* orthorhombic In2GaP3 in Imm2, #44: DFT (r2SCAN) formation energy -0.41 eV per atom
* rhombohedral lanthanum yttrium oxide (LaYO3) in R32, #155: WC (remark: doubtful: it includes the strain energy of another functional's geometry) formation energy -3.56 eV per atom
* orthorhombic AlGa3Sb3Bi in Pmm2, #25: PBE+D3(BJ) (remark: doubtful: it includes the strain energy of another functional's geometry) formation energy -0.05 eV per atom
* monoclinic ordered Mg0.5Zn0.5Br2 in C2/m, #12: PET-OMAD-S+D3(BJ) (machine-learned potential) formation energy -1.41 eV per atom
* monoclinic CdPbSnS3 in Pm, #6: PET-MAD-S 1.6 (machine-learned potential) formation energy -0.60 eV per atom
* orthorhombic CdZn3Se2STe in Cmm2, #35: PET-OMat-S (machine-learned potential) formation energy -0.62 eV per atom
* cubic ordered BaTe0.75Se0.25 in Pm-3m, #221: PBE+D4 formation energy -1.84 eV per atom
* W3MoSTe7 in Pm, sheet, 1 layer: PBE+rVV10L (remark: doubtful: it includes the strain energy of another functional's geometry) formation energy -0.11 eV per atom